## rhombohedral Ga3AlAs2Sb2 in R3m, rhombohedral, neutral arsenic-on-gallium antisite (next to 3 As and 1 Sb), 32-atom host supercell
GGA-PBE results
average nearest-neighbor outward relaxation at the defect site: 0.083 Å
largest displacement magnitude among host-lattice atoms: 0.111 Å